Calculated properties

Ta3NbO10 in Pm, biaxially strained by +1.6% in the (001) plane | DFT-LDA | m_e*: 0.58 m₀
Cs2PbSnI6 in P4/mmm | DFT (PBE) | m_e*: 0.15 m₀
1T-HfS2 | rev-vdW-DF2 | m_e*: 0.56 m₀
zinc-blende InP, biaxially strained by +1.2% in the (001) plane | r2SCAN meta-GGA | m_e*: 0.07 m₀ [observed: unstrained InP (zincblende, F-43m): electron mass = 0.08 m_e (298 K)]
Ge3Si3N8 in C2, [010], [001] shear strain component = +1.5% | DFT-LDA | m_e*: 0.44 m₀
YGaAlN3 in Imm2 | DFT (PBE) | m_e*: 0.18 m₀
β-SiC | MS2 | m_e*: 0.29 m₀ [observed: electron mass = 0.32 m_e (3C, conductivity)]
Al5P2As3 in R3m | DFT (PBE) | m_e*: 0.33 m₀
h-BN, biaxially strained by -2% in the (0001) plane | optB88-vdW | m_e*: 0.52 m₀
YSb2BN4 in Cm, 6 GPa | AM05 | m_e*: 0.42 m₀
BiAlO3 in R3m | r2SCAN meta-GGA | m_e*: 0.32 m₀
Na2CaSe2 in Ibam | mBJ | m_e*: 0.42 m₀